Computed values

Cd3Zn3Te3SSe2 (Cm) | DFT (r2SCAN) | formation energy: -0.65 eV per atom
RhCo2Ni (P3m1), (11-20) surface, 6.4 Å film | DFT-PBEsol | magnetic moment: 1.24 μB per atom
Ge₉Si₂C (P3m1), neutral V_Ge (site 2 of 9), 48-atom host supercell | DFT (r2SCAN) | density of states within about 0.4 eV of the Fermi level: 0.144 states/eV per atom
La2YSc (Cm), neutral La vacancy (site 2 of 2), 36-atom cell, from the pure elements | DFT (LDA) (remark: doubtful: it includes the strain energy of another functional's geometry) | formation energy: 1.66 eV
Ti₈Al₇Ge (Fmmm), pair in the middle configuration | DFT (LDA) | density of states within about 0.4 eV of the Fermi level: 0.835 states/eV per atom
Sc₄Ag₂ZnGa (R-3m), (11-20)-oriented surface, 11.8 Å thick film | hybrid DFT (HSE06) | calculated band gap: 0.00 eV
ordered Sr₀.₅Ca₁.₅Ge (Pmc2₁), (1 1 0)-oriented surface, 4.3 Å thick film | DFT (r2SCAN) | mean distance to the nearest neighbour: 3.019 Å | distance between the film's outermost nuclei: 3.053 Å | shortest distance between two atoms: 2.994 Å
silver indium selenide (R-3m) | BEEF-vdW | density of states within about 0.4 eV of the Fermi level: 0.345 states/eV per atom
Co₂NiCu₃ (P3m1), (11-20)-oriented surface, 4.9 Å thick film | DFT (r2SCAN) | surface energy: 2.16 J/m²
MnFe₇ (Cmmm) | HSE12s | calculated band gap: 0.00 eV
lanthanum lutetium oxide (P3m1), (11-20)-oriented surface, 3.7 Å thick film | DFT (r2SCAN) | ionization energy: 4.67 eV
La₃Pd (Pnma), (1 0 0)-oriented surface, 7.2 Å thick film | SevenNet-l3i5 (machine-learned potential) | surface energy: 0.51 J/m²